Simulation summary

ZrPd₅Ga (P4/mmm, No. 123) by r2SCAN -> lattice parameter along the a axis 4.022 Å, lattice parameter c 6.984 Å
alpha-Pt₂Si, substitutional lithium impurity at the platinum site, 1-in-32 replacement by r2SCAN -> lattice parameter along the a axis 3.941 Å, lattice parameter c 5.960 Å, ⟨d⟩ from the doped site to its 10 NNs 2.688 Å, atomic volume change ΔΩ/Ω_0 -0.184 %
stannite Cu₂CdGeSe₄, substitutional gold impurity at the cadmium site, 1-in-5 replacement by r2SCAN -> lattice parameter along the a axis 5.766 Å, lattice parameter c 11.04 Å, ⟨d⟩ from the doped site to its 4 NNs 2.591 Å, atomic volume change ΔΩ/Ω_0 -0.656 %
ZrTiN₂ (P3̄m1, No. 164) by r2SCAN -> lattice parameter along the a axis 3.124 Å, lattice parameter c 15.30 Å
Fe4OF7 (Imm2), Os substituting for Fe (site 1 of 3), 1 in 12 by PBEsol -> lattice parameter along the a axis 5.665 Å, unit-cell parameter b 7.106 Å, lattice parameter c 6.863 Å, ⟨d⟩ from the doped site to its 6 NNs 2.017 Å, atomic volume change ΔΩ/Ω_0 0.779 %
hexagonal MnCoGe (P6₃/mmc, No. 194), substitutional iron impurity at the manganese site, x_Fe = 25% by r2SCAN -> lattice parameter along the a axis 4.074 Å, lattice parameter c 5.223 Å, ⟨d⟩ from the doped site to its 14 NNs 2.656 Å, atomic volume change ΔΩ/Ω_0 -1.547 %
W₂B (I4/mcm, No. 140), substitutional zinc impurity at the tungsten site, 1-in-16 replacement by r2SCAN -> lattice parameter along the a axis 5.563 Å, lattice parameter c 4.730 Å, ⟨d⟩ from the doped site to its 15 NNs 2.765 Å, atomic volume change ΔΩ/Ω_0 -0.551 %
Mg₂Hg₃Te₄Se (I4̄m2, No. 119) by HSE06 -> lattice parameter along the a axis 4.564 Å, lattice parameter c 31.72 Å, calculated density 6.231 g/cm^3, mean nearest-neighbour distance 2.761 Å, mean Te–neighbor distance (4 nearest neighbors) 2.819 Å
La₂Ni₄AuSb₃ (P4̄m2, No. 115) by r2SCAN -> lattice parameter along the a axis 4.447 Å, lattice parameter c 9.982 Å, calculated density 9.043 g/cm^3, mean nearest-neighbour distance 2.674 Å, mean Au–neighbor distance (4 nearest neighbors) 2.537 Å
Ti₄CuGaN₂ (P6̄m2, No. 187) by r2SCAN -> lattice parameter along the a axis 2.985 Å, lattice parameter c 13.11 Å
β-MgMoO₄ by r2SCAN -> lattice parameter along the a axis 10.29 Å, unit-cell parameter b 9.277 Å, lattice parameter c 7.041 Å
TiCo₂Se₃ (P2₁/m, No. 11) by r2SCAN+rVV10 -> lattice parameter along the a axis 7.078 Å, unit-cell parameter b 3.521 Å, lattice parameter c 9.681 Å
WPt2 (Immm), Cd substituting for W, 1 in 9 by r2SCAN -> lattice parameter along the a axis 2.782 Å, unit-cell parameter b 3.952 Å, lattice parameter c 8.360 Å, ⟨d⟩ from the doped site to its 12 NNs 2.829 Å, atomic volume change ΔΩ/Ω_0 1.020 %
Nb₆Al₇ (R3̄m, No. 166) by r2SCAN -> lattice parameter along the a axis 10.33 Å, lattice parameter c 27.44 Å
A15 V₃Sn (Pm3̄n, No. 223), substitutional silver impurity at the vanadium site, 1-in-24 replacement by r2SCAN -> lattice parameter along the a axis 4.947 Å, ⟨d⟩ from the doped site to its 14 NNs 2.938 Å, atomic volume change ΔΩ/Ω_0 0.754 %
Y₂SSe₂ (Immm, No. 71) by HSE06 -> lattice parameter along the a axis 3.972 Å, unit-cell parameter b 5.656 Å, lattice parameter c 12.38 Å, calculated density 4.392 g/cm^3, mean nearest-neighbour distance 2.791 Å, shortest interatomic contact 2.765 Å